According to r2SCAN, SrI2·2H2O (C2/c) has a distance to the convex hull of 3 meV per atom, an atomisation energy per atom of 3.53 eV per atom, a crystal density of 4.01 g/cc and a spin-orbit-corrected formation energy per atom of -1.373 eV per atom. Experiment gives SrI2(H2O)2 (phase not stated) a formation enthalpy of -1.363 eV/atom (single crystal, 298 K).

According to r2SCAN, strontium rhenium oxide (Sr3Re2O9) (R-3m, no. 166) has a volume of 12.6 Å³ per atom.

According to r2SCAN, zinc zirconium selenide (ZnZr2Se4) (Fd-3m, no. 227) has a principal component of the electric field gradient at the zinc site of 0.00 ×10²¹ V/m², a principal component of the electric field gradient at the zirconium site of 2.33 ×10²¹ V/m², an asymmetry parameter η of the Zr EFG tensor of 0.00, a Zr quadrupolar coupling magnitude of 9.91 MHz, a highest Zr NQR frequency of 2.97 MHz and a principal component of the electric field gradient at the selenium site of 9.39 ×10²¹ V/m².

According to r²SCAN+rVV10, C16H20N6O8Zn (P-1, no. 2) has a formation enthalpy of -0.43 eV per atom.